First-principles data

Within DFT (r2SCAN), a Zn atom (bonded to 4 O; 3.31 Å from the defect) at an O vacancy with one H 4.0 Å away (charge -1; as H on metal; the missing O was bonded to 1 In, 1 Ga and 1 Zn; the metals nearest to the vacant site are Ga at 1.4 Å, In at 1.7 Å, Zn at 2.2 Å, Zn at 3.3 Å and In at 3.5 Å) in amorphous InGaZnO<sub>4</sub> (remark: such values missed their lab check; a learned potential made the glass; metals trap two of the electrons, and in HSE06 such forms are almost never as stable as charge +1) is found to have a quadrupole coupling C_Q of ⁶⁷Zn of 17.1 MHz and a field-gradient asymmetry η of 0.23.
the reaction Al(CH3)2Cl* → Al(CH3)2* + Cl* on Al-terminated RuAl(100) precovered with 2.5 acac per nm² (1.61 nm² cell, acac: acetylacetonate) was studied in harmonic transition-state theory on rev-vdW-DF2 (remark: this method missed its lab check on clean surfaces' barriers; the saddle has no imaginary mode on a rigid slab; any barrier to entering the layer is left out; may be too fast, as any rise to the separated fragments isn't counted), where its log10 of the reaction probability per collision from the gas (300 °C, if the layer doesn't block it) equals -0.9.